crystal & symmetry & case & theory & remark & migration barrier [eV] \\
\hline
Rh & #225 & hop of a single Ni impurity into an adjacent Rh vacancy, d = 2.69 Å, Δ(x, y, z) = (0, 0.5, 0.5) in fractional coordinates & r²SCAN & not checked against measurements; not relaxed in its magnetic state & 1.10 \\
Ru2Si & Pnma & jump of one host Ru atom into a neighboring Ru vacancy, 2.69 Å jump with fractional vector -0.5, 0, -0.08, from the 4c Ru site whose nearest neighbor is Si at 2.45 Å to an equivalent one & r²SCAN & not checked against measurements & 1.99 \\
Al3Ir & #194 & jump of one matrix aluminum atom into an adjacent vacant aluminum site, 2.76 Å hop from the Al 4f site to a symmetry-equivalent site, Δr = (0.33, 0.67, -0.16) in fractional coordinates & r²SCAN & not checked against measurements; the lattice has imaginary phonons in one or more functionals & 0.04 \\
Ta & #229 & hop of a single Ir impurity into an adjacent Ta vacancy, d = 2.86 Å, Δ(x, y, z) = (0.5, 0.5, 0.5) in fractional coordinates & PBEsol & not checked against measurements & 1.50 \\
Al & #225 & hop of a single Ge impurity into an adjacent Al vacancy, d = 2.83 Å, Δ(x, y, z) = (0, 0.5, 0.5) in fractional coordinates & r²SCAN & not checked against measurements & 0.45 \\
Ru & #194 & hop of a single Zr impurity into an adjacent Ru vacancy, d = 2.7 Å, Δ(x, y, z) = (1, 1, 0) in fractional coordinates & PBEsol & not checked against measurements & 0.90 \\
W & #229 & hop of a single Ga impurity into an adjacent W vacancy, d = 2.74 Å, Δ(x, y, z) = (0.5, 0.5, 0.5) in fractional coordinates & PBEsol & not checked against measurements & 0.25 \\
Al3Sc & #221 & jump of one matrix aluminum atom into an adjacent vacant aluminum site, d = 2.89 Å, Δ(x, y, z) = (0.5, 0.5, 0) in fractional coordinates & r²SCAN & not checked against measurements & 1.04 \\